Simulation summary

C13H9MnNO5 [Imma], (110) surface, ending in H (out of C2H3) over O, H, C (out of 3 C), 2 C (out of C2H3) and C, from the bulk band edges by r2SCAN+rVV10 → EA 3.5 eV